Simulation summary

We ran r²SCAN on substitutional Ta on the Si sublattice at the (211) twin boundary in C11b MoSi2 (solute at its minimum-energy site, area per solute 0.85 nm²) and found that its shortest Ta-Si distance from the solute is 2.64 Å, its shortest Ta-Mo distance from the solute is 2.69 Å, its Bader charge on the Ta solute atom is 1.04 e, its Hirshfeld magnetic moment of the Ta solute is 0.00 μ_B and its Ta solute Voronoi volume is 15.6 Å³.